Calculated properties

β-BeI2, at 300 kelvin by r2SCAN+rVV10 -> lattice thermal conductivity along the a axis 0.64 W/(m K), κ_lat (b axis) 0.64 W/(m K), lattice part of the thermal conductivity along c 0.93 W/(m K)